First-principles data

Crystal & Space group & Case & Method & Remark & Electron band mass [mₑ] \\
\hline
GaAlS3 & R-3 & - & optB86b-vdW & doubtful & 0.15 \\
In2AlSc3N6 & P31m & - & PBEsol & - & 0.23 \\
ordered Mg0.8Cd0.2S & R3m & - & PBE & - & 0.25 \\
TiSnPb2O6 & Pmm2 & - & PBE & - & 0.60 \\
AlBN2 & P3m1 & under biaxial strain of -1% in the (0001) plane & PBE & - & 0.50 \\
SnGe3Se4 & Pm & - & LDA & - & 0.17 \\
ordered Na0.5Li0.5Se & P-6m2 & - & PBE+D3(BJ) & - & 0.23 \\
InSc5N6 & C2/m & - & PBE & - & 0.42 \\
ordered Ga0.125Al0.875As0.5Sb0.5 & Cm & under biaxial strain of +1.5% in the (100) plane & optB88-vdW & - & 0.10 \\
alumotantite (TaAlO4) & - & - & LDA & - & 0.84 \\
RuTiO3 & R3c & - & r²SCAN & - & 1.44 \\
SnSi2C3 & Cm & under biaxial strain of +1.5% in the (001) plane & PBE & - & 0.32 \\